Simulation summary

hydroxylated monoclinic HfO2(-111), with 2.3 terminal OH and 2.3 bridging OH per nm², C atom (bonded to H and 2 C; one of 5 alike) of intact adsorbed PhSH, coverage 0.76 per nm²; HSE06 ΔSCF on r2SCAN+rVV10 geometries (remark: its lab check passed, but had no case like this); core-level C 1s binding energy (from the vacuum level of the adsorbate-free surface, calibrated to one measured line): 289.81 eV